Computed values

SrFe4Sb12 (space group No. 204), (111) slab by r²SCAN => surface energy 0.9 J/m²
InGeTe3 (space group No. 148) by r2SCAN+rVV10 => density 5.95 g/cm³, energy above competing phases -26 meV/atom, cohesive energy 3.11 eV/atom
Al17O21N3 (space group No. 1) by r²SCAN => shear modulus 133 GPa, Young's modulus 332 GPa
SrCuZn2Ge (space group I4mm) by r²SCAN => net moment 0.0 μB per atom
Na4CrO5 (space group No. 1) by r2SCAN+U => volume 14 Å³ per atom
CoCu8 (space group No. 164) by r²SCAN => volume 11 Å³ per atom
Fe2Ni9Cu (space group No. 123) by r²SCAN => net moment 1.0 μB per atom
MnGa2 (space group No. 123), (110) slab by r²SCAN => work function 3.9 eV
SrMnO2 (space group No. 13) by r²SCAN => bulk modulus 84 GPa
Ca3Si4 (space group No. 176), (10-10) slab by r²SCAN (remark: may be polar) => surface energy 1.0 J/m²
Sc3Rh2Si3 (space group No. 63) by r2SCAN, harmonic => lowest optical phonon at Γ (negative if imaginary) by r2SCAN 73 cm⁻¹, highest phonon at Γ without the LO shift by r2SCAN 410 cm⁻¹, lowest phonon among the waves that double the cell (negative if imaginary) by r2SCAN 47 cm⁻¹, most imaginary phonon (negative, or 0 if there is none) by r2SCAN 0 cm⁻¹, top of the phonon spectrum by r2SCAN 410 cm⁻¹, mean phonon frequency by r2SCAN 229 cm⁻¹
SrCaCl2F2 (space group P4/nmm) by r2SCAN+rVV10 => density 3.61 g/cm³, energy above competing phases 11 meV/atom, cohesive energy 5.05 eV/atom